Q: What does PET-OMat-S+D3(BJ) (machine-learned potential) give for monoclinic SbAs3S2Se4 (space group Cm, #8) (remark: doubtful: the cell and its end members may not have kept one structure)?
A: The ΔH_mix relative to Sb2SSe2 (R-3m) and As2SSe2 (R-3m) is 9.607 meV per atom.